{"formula": "a-InGaZnO4 at a low density of 5.53 g/cm³", "case": "O atom (of a hydroxyl; neighbours Ga at 1.87 Å (which has 3 O), In at 2.18 Å (5 O); H at 0.984 Å; 0.98 Å from the defect) at an O vacancy holding two H (charge +2; as one H on metal and a hydroxyl; the missing O was bonded to 3 In and 1 Ga; nearest metals Ga at 1.9 Å, In at 2.3 Å, In at 2.4 Å, In at 2.6 Å and In at 3.5 Å)", "xc": "LAK ΔSCF on r2SCAN geometries", "remark": "a learned potential made the glass; includes a lasting rearrangement of the glass; without the cell's charged background, about 0.2 eV higher per unit of positive charge", "core-level O 1s binding-energy shift (relative to its element's mean in the defect-free film) [eV]": 1.53}